Compound  System  Theory  Remark  Reactive adsorption energy from the gas (negative if exothermic) [eV]
Al(NMe2)3 adsorbed on α-cristobalite SiO2(101) with 4.9 single silanols per nm²  coverage 0.61 per nm², reacted: AlC6H19N3 (with H from the surface, on O)  RPBE-D3//r²SCAN+rVV10  the same calculation in r2SCAN+rVV10 missed its lab check; counts from the monomer, though the vapour can be largely dimers; other products may be lower  -2.93
SiH3(NEt2) adsorbed on bare Si(100), with buckled dimers (p(2×2))  coverage 0.85 per nm², reacted: split into SiH3 (on Si) and C4H10N (on Si), 1 Si-N bond opened  rev-vdW-DF2//r²SCAN+rVV10  the same calculation in r2SCAN+rVV10 missed its lab check; other products may be lower  -2.45
CH2 on amorphous HfO2 with 6.7 OH/nm²  coverage 0.84 per nm², reacted: CH3 (with H from the surface, on O)  rev-vdW-DF2//r²SCAN+rVV10  not checked against measurements; one small patch, and a learned potential made the glass; other products may be lower  -4.09